DFT results

Within PBEsol on HSE06 geometries, a substitutional hafnium impurity at the silicon site neighboring a substitutional nitrogen impurity at the oxygen site in low quartz (silicon(IV) oxide) (charge +1, spin 1, about C1 symmetry, nucleus: O with 1 Si at 1.61 Å and 1 Hf at 1.88 Å, 2.86 Å from the atom with the most spin) is found to have a ¹⁷O Fermi contact term of -1.49 MHz, a uniaxial hyperfine constant b of the oxygen-17 nucleus (A∥ = a + 2b) of -2.06 MHz, a nuclear quadrupole coupling constant of ¹⁷O of -2.37 MHz and a net spin within the atom's Voronoi cell of 0.025 electrons.
Within r²SCAN on HSE06 geometries, a substitutional yttrium impurity at the germanium site neighboring a substitutional yttrium impurity at the germanium site in alpha-quartz germanium(IV) oxide [P3_121] (charge -1, spin 1/2, about C1 symmetry, nucleus: O with 2 Ge at 1.73 to 1.80 Å, 2.53 Å from the atom with the most spin) (remark: this charge is never the stable one; in a test radical the isotropic part was over 25% off the all-electron value) is found to have a ¹⁷O Fermi contact term of 2.00 MHz and a uniaxial hyperfine constant b of the oxygen-17 nucleus (A∥ = a + 2b) of -10.3 MHz.